When the (100) facet of Hf3Ni7 (space group P-1) (no spin) is calculated with r2SCAN meta-GGA, the specific surface energy is 2.32 J m⁻². We ran r2SCAN meta-GGA on Ca2P2S6 (space group P21/c) and found that its shear modulus G is 20 GPa and its tensile modulus is 51 GPa.